Calculated properties

AlGa₂LaSb₄ (C2/m)
functional: MACE-MPA-0 (machine-learned potential)
lowest zone-centre optic mode frequency (negative when imaginary): -36.55 cm-1

AlAs₅B₂Ga₂ (R3m)
functional: r2SCAN meta-GGA
lowest zone-centre optic mode frequency (negative when imaginary): 51.94 cm-1

GaSiTa₆ (Pm3̄)
functional: HSE06 hybrid DFT
lowest zone-centre optic mode frequency (negative when imaginary): -71.52 cm-1

InS₃Sb (C2/m)
functional: DFT-LDA
lowest zone-centre optic mode frequency (negative when imaginary): 23.26 cm-1

W3S8O (Cmmm), at 8 GPa
functional: HSE06 hybrid DFT
lowest zone-centre optic mode frequency (negative when imaginary): -487.2 cm-1

Lu2Mg (P63/mmc)
functional: SevenNet-0 (machine-learned potential)
lowest zone-centre optic mode frequency (negative when imaginary): 41.08 cm-1

α-GeTe, [0001], [11̄00] shear strain component = +2.25%
functional: r2SCAN meta-GGA
lowest zone-centre optic mode frequency (negative when imaginary): 103.6 cm-1

AgIn₃Sb₂Te₂ (P4̄m2), under biaxial strain of +3% in the (001) plane
functional: GGA-PBEsol
lowest zone-centre optic mode frequency (negative when imaginary): 28.96 cm-1

ScCa2BiO6 (R3), +1.12% shear strain between [0001] and [11-20]
functional: r2SCAN meta-GGA
lowest zone-centre optic mode frequency (negative when imaginary): 169.7 cm-1
average electronic part of the relative permittivity: 4.399
isotropically averaged refractive index n(λ → ∞): 2.098

Al₂PtRu₂Ti (Cmmm)
functional: PET-OMat-S (machine-learned potential)
lowest zone-centre optic mode frequency (negative when imaginary): 114.1 cm-1

CdPRb (P6̄m2)
functional: PET-OMat-S (machine-learned potential)
lowest zone-centre optic mode frequency (negative when imaginary): 64.49 cm-1

ordered In₀.₂₅Al₀.₇₅P₀.₇₅Sb₀.₂₅ (Pmm2), under biaxial strain of -1.5% in the (001) plane
functional: DFT-LDA
lowest zone-centre optic mode frequency (negative when imaginary): 60.05 cm-1

Ba₂LaO₆Ta (R3̄), +0.8% axial strain in the [11̄00] direction
functional: r2SCAN meta-GGA
remark: doubtful: the cells may differ in a second way, such as a distortion that only some of them made, so their differences needn't come from the stated change
lowest zone-centre optic mode frequency (negative when imaginary): 63.77 cm-1

FeNi5 (Cmmm)
functional: r2SCAN meta-GGA
lowest zone-centre optic mode frequency (negative when imaginary): 190.1 cm-1

In₂S (Cmcm)
functional: HSE12s
lowest zone-centre optic mode frequency (negative when imaginary): -43.14 cm-1

AlCNSi (P3m1), under biaxial strain of +2.4% in the (0001) plane
functional: GGA-PBEsol
lowest zone-centre optic mode frequency (negative when imaginary): 246.0 cm-1
average electronic part of the relative permittivity: 5.922
isotropically averaged refractive index n(λ → ∞): 2.433
Δn (ne − no): -0.023

RbH2I (Pmmn), on the lattice of CsH2I
functional: rVV10
lowest zone-centre optic mode frequency (negative when imaginary): -156.0 cm-1

Ca₂O₈Sn₃ (C2/m), +1% axial strain in the [010] direction
functional: r2SCAN meta-GGA
lowest zone-centre optic mode frequency (negative when imaginary): 120.8 cm-1
average electronic part of the relative permittivity: 3.450
isotropically averaged refractive index n(λ → ∞): 1.857

Pt2PdAl (Fmmm)
functional: GGA-PBEsol
lowest zone-centre optic mode frequency (negative when imaginary): 61.96 cm-1

NbPt3 (Pm-3m), +1% biaxial strain in the (001) plane
functional: GGA-PBEsol
lowest zone-centre optic mode frequency (negative when imaginary): 99.10 cm-1

CuNiTe (F4̄3m), -3% biaxial (001) strain at constant perpendicular cell length
functional: r2SCAN meta-GGA
lowest zone-centre optic mode frequency (negative when imaginary): 132.0 cm-1

Pd₃Zr (Pm3̄m), fixed TiPd₃ cell
functional: optB86b-vdW
lowest zone-centre optic mode frequency (negative when imaginary): 167.0 cm-1

ordered In₀.₇₅Ga₀.₂₅As₀.₂₅P₀.₂₅Sb₀.₅ (Cm), under biaxial strain of -1% in the (001) plane
functional: PET-OMAD-S (machine-learned potential)
lowest zone-centre optic mode frequency (negative when imaginary): 33.39 cm-1

CuSb₄Sn₂Zn (I4̄), at 4.5 GPa
functional: GGA-PBEsol
lowest zone-centre optic mode frequency (negative when imaginary): 35.34 cm-1

Al2PSb (R3m), +2.25% uniaxial strain along [0001]
functional: HSE06 hybrid DFT
lowest zone-centre optic mode frequency (negative when imaginary): 49.18 cm-1

AgSc₂Zn (P4/mmm)
functional: GGA-PBEsol
lowest zone-centre optic mode frequency (negative when imaginary): 98.74 cm-1
ab-plane electron-phonon resistivity at 300 K: 29.49 μΩ·cm
phonon contribution to the c-axis resistivity at 300 K: 44.88 μΩ·cm
electron-phonon coupling strength λ: 0.314
electronic MFP λe (T = 300 K): 4.608 nm

GaCl2I (C2/m), at 3 GPa
functional: r2SCAN+D3(BJ)
lowest zone-centre optic mode frequency (negative when imaginary): 30.30 cm-1

Mg4CdZnO6 (P2/m)
functional: PET-MAD-S 1.6 (machine-learned potential)
lowest zone-centre optic mode frequency (negative when imaginary): 117.8 cm-1
average lattice thermal conductivity at 300 K: 4.801 W m-1 K-1
average κL at 300 K (isotopically pure): 4.863 W m-1 K-1

AgSb₂Sn (Cmmm)
functional: DFT-LDA
lowest zone-centre optic mode frequency (negative when imaginary): 54.88 cm-1

Co₂Ga₃Mn (P4/mmm), under biaxial strain of -1.2% in the (110) plane
functional: r2SCAN meta-GGA
lowest zone-centre optic mode frequency (negative when imaginary): 108.3 cm-1

CNbTi (R3̄m)
functional: SevenNet-0 (machine-learned potential)
lowest zone-centre optic mode frequency (negative when imaginary): 58.26 cm-1

Mo₂ReSSe₅ (Cm), under biaxial strain of -2.4% in the (001) plane
functional: r2SCAN+D3(BJ)
lowest zone-centre optic mode frequency (negative when imaginary): 67.38 cm-1